Simulation summary

InSnI3 (R-3); r2SCAN+rVV10; magnetic moment per atom 0.00 μB/atom